{"formula": "In2AsP", "sg": "P-4m2", "case": "-2% [001] uniaxial strain", "xc": "PET-OMAD-S (machine-learned potential)", "lowest zone-center optical phonon frequency (negative if imaginary) [cm⁻¹]": 57.14}
{"formula": "Sn3Sr4", "sg": "I-43d", "xc": "PBEsol", "electronic DOS in a window of about ±0.4 eV centered on the Fermi energy [states/eV per atom]": 1.161}
{"formula": "SbGaAs2", "sg": "Pm", "xc": "r²SCAN", "calculated bandgap [eV]": 0.0}
{"formula": "CuNi4La", "sg": "P-6m2", "xc": "PBEsol", "lattice parameter along the a axis [angstrom]": 4.960, "unit-cell parameter c [angstrom]": 3.931, "D_calc [g/cm3]": 8.668, "mean nearest-neighbor separation [angstrom]": 2.501}
{"formula": "AlGaInP3", "sg": "P3m1", "case": "-0.75% [1-100] uniaxial strain", "xc": "PET-OMAD-S (machine-learned potential)", "atomic volume [A^3/atom]": 22}
{"formula": "L12 TaRh3", "sg": "Pm-3m", "xc": "r²SCAN", "lowest zone-center optical phonon frequency (negative if imaginary) [cm⁻¹]": 125.6}
{"formula": "ZnCa3F8", "sg": "Cmmm", "xc": "SevenNet-l3i5 (machine-learned potential)", "lowest zone-center optical phonon frequency (negative if imaginary) [cm⁻¹]": 51.50}
{"formula": "low quartz (silica)", "case": "biaxially strained by -1% in the (0001) plane", "experiment": "unstrained SiO2 (quartz, P3121): static permittivity 4.6 (at 1 kHz)", "xc": "PBEsol", "static relative permittivity": 5}